At the HSE06+D3(BJ) level, HfZr2Se3Te3 in P31m (remark: doubtful: it includes the strain energy of another functional's geometry) shows a mixing enthalpy with respect to P3m1 ZrSeTe and P3m1 HfSeTe of 0.161 meV atom⁻¹.